| Compound | Space group | Case | Method | Remark | Result |
|---|---|---|---|---|---|
| monoclinic intermetallic Cr4Al | C2/m | - | DFT (r2SCAN) | - | density of states within about 0.4 eV of the Fermi level 0.609 states/eV per atom |
| hexagonal titanium vanadium aluminum nitride (TiVAlN) | P-6m2 | - | hybrid DFT (HSE06) | - | energy of formation -1.05 eV/atom |
| hexagonal rubidium cadmium antimonide (RbCdSb) | P6_3/mmc | - | DFT (r2SCAN) | - | energy of formation -0.52 eV/atom |
| monoclinic ZnCu2SnTe3Se | Cm | - | DFT (PBEsol) | - | volume 26.6 Å³/atom |
| gallium nitride (GaN) | - | +2% biaxial strain in the (11-20) plane | Tersoff (force field) | - | energy relative to the unstrained cell 10.25 meV/atom; mean in-plane stress, positive in tension 7.097 GPa |
| trigonal indium tin gallium fluoride (InSnGaF6) | P3 | - | rVV10 | - | volume 16.2 Å³/atom |
| FeSi-type PtAl | - | +2.25% shear strain between [110] and [001] | DFT (LDA) | - | density of states within about 0.2 eV of the Fermi level 0.199 states/eV per atom; energy relative to the unstrained cell 1.828 meV/atom; shear stress 1.819 GPa |
| cubic intermetallic Pt7Ni | Fm-3m | -1% biaxial strain in the (001) plane | optB88-vdW | - | density of states within about 0.2 eV of the Fermi level 1.718 states/eV per atom; spin polarisation near the Fermi level -24.21 %; largest spin moment on one atom 0.847 μB |
| monoclinic Ti4As4TeSe3 | C2 | - | DFT (LDA) | doubtful: it includes the strain energy of another functional's geometry | energy of mixing from TiAsTe and TiAsSe in the Immm structure 12.85 meV/atom |
| monoclinic intermetallic ScFePt2 | C2/m | - | SCAN+rVV10 | - | density of states within about 0.4 eV of the Fermi level 0.493 states/eV per atom; spin polarisation near the Fermi level -68.19 %; largest spin moment on one atom 2.968 μB |
| Ti5Nb | P-62m | - | r²SCAN+rVV10 | - | density of states within about 0.2 eV of the Fermi level 1.353 states/eV per atom |
| tetragonal intermetallic BaMgIn3 | I-4m2 | -1% biaxial strain in the (001) plane | r²SCAN+D3(BJ)-ATM+SOC | - | density of states within about 0.2 eV of the Fermi level 0.288 states/eV per atom; energy relative to the unstrained cell 1.448 meV/atom; mean in-plane stress, positive in tension -0.842 GPa |